Computed values

Sr-substituted m-phase HfO2 (P21/c) with a Sr cation fraction of 6.25% and a compensating O-vacancy fraction of 3.12%, epitaxial constraint: polar phase (001), biaxial strain -2%, orientation of lowest energy for this phase, 1 SQS, Hf30Sr2O62
functional: r2SCAN+rVV10
remark: not checked against measurements
shortest edge of the pseudocubic cell: 4.921 Å
middle edge of the pseudocubic cell: 5.153 Å
longest edge of the pseudocubic cell: 5.374 Å